Simulation summary

## YPd2Au8 (C2/m), (100) surface, 14.4 Å film
r2SCAN results
electron work function: 4.7 eV

## A15 Cr3Rh, Be incorporated on the Cr sublattice, 1 in every 24 substituted
r2SCAN results
remark: doubtful: the cells may differ in a second way, such as a distortion that only some of them made, so their differences needn't come from the stated change
substitution energy E_sub: -5.3 eV

## Co3GaC (Pm-3m), B incorporated on the C sublattice, 1 in every 7 substituted
SOGGA results
DOS within ~0.4 eV of EF: 0.797 states/eV per atom

## HfPd3Al2 (P-3m1), (10-10) surface, 11.5 Å film
N12 results
DOS within ~0.2 eV of EF: 0.514 states/eV per atom

## LaAgSeTe (R-3m), Bi incorporated on the Se sublattice, 1 in every 8 substituted
PBEsol results
remark: doubtful: the moment doesn't fit the electron count, so bands are partly filled on this k-mesh
net spin magnetisation per cell: 0.779 μ_B
maximum local spin moment: 0.177 μ_B

## Ga2Al3P5(100) (C2), 17.3 Å thick
PBEsol results
surface energy: 1.5 J/m2

## HfSeTe (Cm), Sb incorporated on the Te sublattice (site 4 of 5), 1 in every 10 substituted
LDA results
DOS within ~0.4 eV of EF: 0.249 states/eV per atom

## Sr2PtZn (P2_1/m)
BEEF-vdW results
remark: doubtful: it includes the strain energy of another functional's geometry
E_f: -0.6 eV atom⁻¹

## wurtzite InP (P63mc)
r2SCAN results
bulk modulus: 68 GPa
measured: InP (F-43m): bulk modulus = 72.5 GPa

## CrTi2ZrN4(11-20) (R3m), 7.6 Å thick
HSE06 results
net magnetization: 0.4 Bohr magnetons per atom

## Rb2LaOsO6 (Fm-3m)
PBEsol results
DOS within ~0.4 eV of EF: 0.437 states/eV per atom

## NbS2 (R3m), two-dimensional structure, 4-layer
r2SCAN+D3(BJ) results
electron work function: 5.4 eV